r²SCAN+rVV10 run on Lu3PdNi2 in P4/mmm, +2% biaxial strain in the (100) plane finished: density of states within about 0.2 eV of the Fermi energy = 0.597 states/eV per atom, strain energy per atom = 8.181 meV atom⁻¹, ⟨σ∥⟩ (tension positive) = 3.762 GPa
WC run on intermetallic NiAuAgIn2 in P3m1 finished: density of states within about 0.2 eV of the Fermi energy = 0.484 states/eV per atom
r²SCAN-L run on rutile tantalum dioxide in P4_2/mnm, (110) plane strained biaxially by -3.6% finished: density of states within about 0.2 eV of the Fermi energy = 0.326 states/eV per atom, strain energy per atom = 72.70 meV atom⁻¹, ⟨σ∥⟩ (tension positive) = -29.15 GPa
DFT-PBEsol run on beta-niobium subcarbide, under +1.12% shear between [11-20] and [1-100] finished: density of states within about 0.2 eV of the Fermi energy = 0.437 states/eV per atom, strain energy per atom = 0.718 meV atom⁻¹, shear component of the stress tensor = 1.461 GPa
DFT-r2SCAN run on LaZrPt2Ge2 in P-3m1 finished: density of states within about 0.2 eV of the Fermi energy = 0.438 states/eV per atom
OFR2 run on HgSn4S2Te3 in I4/mmm finished: density of states within about 0.2 eV of the Fermi energy = 0.320 states/eV per atom
AM05+SOC run on TiMn4In in F-43m (remark: doubtful) finished: density of states within about 0.2 eV of the Fermi energy = 1.515 states/eV per atom, max. atomic spin moment ms = 2.487 μ_B, maximum on-site orbital magnetic moment (absolute value) = 0.022 μ_B
AM05 run on B1 yttrium monosulfide finished: density of states within about 0.2 eV of the Fermi energy = 0.455 states/eV per atom, average Fermi velocity = 8.716 10⁵ m/s